Simulation summary

Crystal	System	Method	Remark	Result
AlN(0001) with its top Al layer fully capped by OH and H2O in a 3:1 ratio	surface O atom (bonded to 2 H and Al; donating an H bond to Cl, donating an H bond to O; level with the adsorbate-free surface's top heavy atom) beside intact adsorbed SiCl4, adsorbed at a surface density of 1.00 × 10¹⁴ per cm²	PBEsol ΔSCF on r2SCAN+rVV10 geometries	its lab check passed, but had no case like this; the slab has an unscreened polarization field; the surface is metastable, as it has a lower form; partly dissociated, with a bond stretched by over 18%; the slab's own field lowers the top's lines by roughly 0.55 eV against the substrate's; a bond of the surface opens	O 1s core-level binding energy (CLBE, from the surface's pre-adsorption vacuum level, aligned to one measured peak) 537.76 eV
α-cristobalite SiO2 (101) with silanol number αOH = 4.9 nm⁻² (single silanols)	surface O atom (bonded to Si, and to Sb of the adsorbate; 0.4 Å below the adsorbate-free surface's top heavy atom) beside the adsorbed product of the step O-SbI2* + H2O → O-SbI(OH)* + HI (earlier: SbI3 binds at O-H and loses I as HI), adsorbed at a surface density of 0.61 × 10¹⁴ per cm²	PBEsol ΔSCF on r2SCAN+rVV10 geometries	its lab check passed, but had no case like this; the product may have lower forms; less sure, as electrons probably drifted into a level that the hole pulls down	O 1s core-level binding energy (CLBE, from the surface's pre-adsorption vacuum level, aligned to one measured peak) 537.39 eV; O 1s chemical shift referenced to the substrate's own O 1s line -0.55 eV
hydroxylated wurtzite ZnO(0001), with 5.6 bridging OH per nm²	surface O atom (bonded to 2 H and Zn; donating 3 H bonds to O; 0.5 Å above the adsorbate-free surface's top heavy atom) beside reacted H2O2 (split into HO2 (on Zn) and H (on O)), coverage 0.92 per nm²	PBEsol ΔSCF on r2SCAN+rVV10 geometries	the slab has an unscreened polarization field; the slab's own field lowers the top's lines by roughly 0.2 eV against the substrate's; other products may be lower	O 1s core-level binding energy (CLBE, from the surface's pre-adsorption vacuum level, aligned to one measured peak) 535.92 eV; O 1s chemical shift referenced to the substrate's own O 1s line 2.39 eV
amorphous HfO2 with 6.7 F per nm²	O atom (bonded to H and C; donating an H bond to F) of intact adsorbed acetic acid, coverage 0.84 per nm²	HSE06 ΔSCF on r2SCAN+rVV10 geometries	its lab check passed, but had no case like this; one small patch, and a learned potential made the glass; the surface is metastable, as it has a lower form; at best metastable, as a reacted form is lower; a bond of the surface opens	O 1s core-level binding energy (CLBE, from the surface's pre-adsorption vacuum level, aligned to one measured peak) 540.17 eV; O 1s chemical shift referenced to the substrate's own O 1s line 4.55 eV